Simulation summary

Q: What does r²SCAN give for an O atom (bonded to 2 Ga and 2 Zn; 3.01 Å from the defect) at an O vacancy (charge 0; the missing O was bonded to 1 In and 2 Ga; nearest metals Ga at 1.5 Å, Ga at 1.7 Å, In at 2.4 Å, In at 3.2 Å and Ga at 3.6 Å) in melt-quenched amorphous InGaZnO4 (quench rate 3 K/ps) (remark: not checked against measurements; a learned potential made the glass; with the core hole its sign may differ)?
A: The initial-state O 1s binding-energy shift (relative to its element's mean in the defect-free film) is 0.71 eV and the initial-state O 1s binding-energy shift (relative to the same atom without the defect) is -0.12 eV.